With PBE0-D3(BJ)//ωB97X-D3(BJ), we obtain for gaseous SiHEt (name: ethylhydridosilicon) (remark: not checked against measurements) a vertical ionization potential of 8.33 eV, an adiabatic ionisation energy of 7.88 eV and a first VDE of the corresponding monoanion of 0.96 eV.